{"compound": "CrNi2", "space_group": "I4/mmm", "system": "(001) surface, 21.3 Å film", "method": "MVS", "density of states within about 0.2 eV of the Fermi level [states/eV per atom]": 1.184}
{"compound": "benitoite-type BaSi4O9", "system": "Ga(Si) (6-fold site), 1/8 substitution", "method": "HSE06 hybrid DFT", "computed widest gap near the Fermi level [eV]": 6.002, "computed gap between filled and empty levels [eV]": 0.000}
{"compound": "Nb4VGa3", "space_group": "I4/mcm", "system": "(101) surface, 11.1 Å film", "method": "MACE-MPA-0 (machine-learned potential)", "surface energy [J/m²]": 1.88}
{"compound": "Cd3ZnS3Te", "space_group": "Cm", "system": "(010) surface, 8.3 Å film", "method": "PET-MAD-S 1.6 (machine-learned potential)", "surface energy [J/m²]": 0.26}
{"compound": "Hf8C5N3", "space_group": "R-3m", "system": "neutral N vacancy, 32-atom cell, from the pure elements", "method": "HSE06 hybrid DFT", "remark": "doubtful: it includes the strain energy of another functional's geometry", "formation energy [eV]": 3.57}
{"compound": "Ca2CuAgTe2F2", "space_group": "No. 115", "method": "HSE06 hybrid DFT", "remark": "doubtful: it includes the strain energy of another functional's geometry", "energy of mixing from CaCuTeF and CaAgTeF in the P4/nmm structure [meV/atom]": 17.27}
{"compound": "Ta2Mo", "space_group": "I4/mmm", "system": "neutral Mo vacancy, 27-atom cell, Ta-rich", "method": "PET-OMat-S (machine-learned potential)", "formation energy [eV]": 2.45}
{"compound": "ordered BaAs1.5P1.5", "space_group": "No. 8", "method": "PET-OMat-S (machine-learned potential)", "volume [Å³ per atom]": 27.4}
{"compound": "H4MnPO5F", "space_group": "No. 2", "system": "Cr(Mn), 1/4 substitution", "method": "r2SCAN+rVV10", "net spin moment of the cell [μB]": 19, "largest spin moment on one atom [μB]": 4.425}
{"compound": "Rb5NaO2Te", "space_group": "P4/mmm", "system": "neutral Rb vacancy (12-fold site), 36-atom cell", "method": "r2SCAN meta-GGA", "remark": "doubtful", "net spin moment of the cell [μB]": 1}
{"compound": "LaZn3Al", "space_group": "No. 107", "method": "r2SCAN-L", "density of states within about 0.2 eV of the Fermi level [states/eV per atom]": 0.426}
{"compound": "zinc metastannate", "space_group": "No. 155", "system": "neutral F(i), supercell of 40 atoms", "method": "r2SCAN meta-GGA", "net spin moment of the cell [μB]": 1, "largest spin moment on one atom [μB]": 0.082}